Computed values

AlN (wurtzite), Ga content 8.33% and La content 8.33% of cation sites, fully relaxed, single Al40Ga4La4N48 SQS, single domain | DFT (LDA) (remark: the same calculation in r2SCAN+rVV10 missed its lab check) | piezoelectric constant d33: 7.2 pm/V | piezoelectric constant d31: -3.1 pm/V | piezoelectric constant d15: -6.2 pm/V | piezoelectric constant d33,f of a clamped film (along c): 5.10 pm/V
amorphous SiO2 with 4.1 OH per nm², reaction O-[C4H12NSi]* + MoO2Cl2 → O-MoOCl2(O[C4H12NSi])* at a full inhibitor layer of bis(dimethylamino)dimethylsilane (bound by SiMe2(NMe2)2 + H* → SiC4H12N* + C2H7N; 2.1 per nm²), 1.45 nm² cell | rev-vdW-DF2//r²SCAN+rVV10 (remark: not checked against measurements; one patch of a glass that a learned potential made; the slab has a lower form) | transition-state energy (relative to the separated reactants): 1.25 eV | activation barrier (from the adsorbed state): 2.00 eV | reaction energy (from the separated reactants to the adsorbed products): -0.20 eV
CoSi2 (Fm-3m), fluorite-type structure, in tension along [221], other stresses relaxed | DFT (r2SCAN) (remark: not checked against measurements; the functionals may not fail in the same way) | engineering tensile strain at the peak stress: 8.8 %
the aqueous cleavage of the Si-O bond of SiF3-OB(OH)2 (a cluster model of borosilicate glass) by HF2⁻, 3 further explicit waters, etchant at 1 mol/L, an alternative to the lowest path found, associative path | r²SCAN-D4/SMD//B3LYP-D4 (remark: this method missed its lab check; rough, as a constrained structure stands in for a saddle) | Gibbs energy barrier at 25 °C (largest rise from the reactants or any minimum reached first): 22.3 kJ/mol
AlF3 adsorbate on RuAl(100), Al-terminated | optB88-vdW//rev-vdW-DF2 (remark: the same calculation in rev-vdW-DF2 missed its lab check on binding energies) | harmonic free energy of adsorption at 10 Pa (200 °C): -1.48 eV | harmonic free energy of adsorption at 10 Pa (300 °C): -1.21 eV | harmonic free energy of adsorption at 10 Pa (400 °C): -0.96 eV
TiN(111), with a full layer of NH in the places of the next N, reaction N-H* + MoO2Cl2 → N-MoOCl2(OH)*, 0.93 nm² cell | rev-vdW-DF2//r²SCAN+rVV10 (remark: r2SCAN+rVV10 missed its lab check on barriers; crowded by its periodic images; the adsorbed molecule is an ion) | activation barrier (from the adsorbed state): 0.83 eV
skutterudite Os4LaSb12, r2SCAN lattice parameters and atomic positions | LAK | product ρλ of resistivity and mean free path (constant mean free path): 37.7 ×10⁻¹⁶ Ω m²
a-InGaZnO (In:Ga:Zn = 4:2:3), O atom (bonded to 1 In, 2 Ga and 1 Zn; 2.94 Å from the defect) at interstitial H (charge -1; as H on metal; nearest metals In at 1.9 Å, In at 1.9 Å, Zn at 3.5 Å, Zn at 3.5 Å and In at 3.6 Å) | HSE06 on r²SCAN geometries (remark: such values missed their lab check; a learned potential made the glass; usually not the lowest form at this charge; includes a lasting rearrangement of the glass) | quadrupole coupling C_Q of ¹⁷O: -1.72 MHz
amorphous Ga-Zn oxide (Ga:Zn = 1:2), Zn atom (bonded to 4 O at 1.92 to 2.11 Å), defect-free, quenched sample 1 | r²SCAN with semicore states (remark: such values missed their lab check; a learned potential made the glass) | quadrupole coupling C_Q of ⁶⁷Zn: 20.4 MHz
indium gallium oxide (amorphous, 2 In per 1 Ga), In atom (with a share of the trapped electrons; neighbours O at 2.16, 2.16, 2.22 and 2.24 Å; nearest metal Ga at 2.92 Å; 2.13 Å from the defect) at an O vacancy (charge 0; the missing O was bonded to 1 In and 2 Ga; nearest metals Ga at 2.0 Å, In at 2.1 Å, Ga at 2.3 Å, In at 2.4 Å and In at 3.2 Å) | DFT (r2SCAN) (remark: a learned potential made the glass) | gain of s electrons in the atom's sphere (relative to the same atom without the defect): 0.07
non-crystalline HfO2, reaction Hf-O + H2O → Hf-OH + H-O of one molecule with one Hf-O bond, one representative bond, d(Hf–O) = 2.48 Å, forming ∠Hf–O–Hf = 96° and 138°, attacked Hf bound to 7 O, leaving O to 3 Hf | PBE0-D3(BJ) on r²SCAN+rVV10 geometries (remark: barely checked against measurements; a learned potential made the glass; other bonds change too; probably about 0.2 eV too low, to judge by coupled cluster on molecules; the search is unsure in glasses with a metal; includes the molecule's move from another atom, where it may react more easily; next to no barrier is left with zero-point energy) | activation barrier (from the molecule's lowest state beside the bond): 0.03 eV
initially bare rutile SnO2(110), after replacing 1.6 O per nm² by 2 Cl each, reaction O(surface) + 2 HCl(g) → 2 Cl(surface) + H2O(g), 1.29 nm² cell | HSE06//r²SCAN+rVV10 (remark: not checked against measurements; sensitive to the slab's thickness) | mean reaction energy (from zero up to this coverage): -2.04 eV | mean reaction energy (from 0.8 per nm² up to this coverage): -2.07 eV